Calculated properties

Calculations on a (111) slab of Ba<sub>6</sub>Sr<sub>2</sub>Pd [Fm-3m] (thickness t = 14.4 Å) with HSE06 yield a work function of 2.4 eV.
With r2SCAN, we obtain for Pb3P2Se6 [P-3] a hole mass (harmonic mean over directions) of 0.322 m_e, a shear modulus (Hill average) of 12.30 GPa, a Young's modulus (Hill average) of 33.24 GPa, an elastic constant C11 of 52.56 GPa, an elastic constant C12 of 32.58 GPa and an elastic constant C13 of 26.61 GPa.
Calculations on the (100) surface of Rb4IrO4 [I4/m] (16.3 Å film) with HISS (remark: not the ground state) yield a computed band gap of 1.8 eV.
Calculations on Be substituting for Cu (4-fold site) in Cu4O3 [I41/amd] (6.25% Be) with r2SCAN yield a density of states within about 0.4 eV of the Fermi level of 0.134 states/eV per atom, a spin polarisation near the Fermi level of -16.85 %, a net spin moment of the cell of 6.919 μB and a largest spin moment on one atom of 0.628 μB.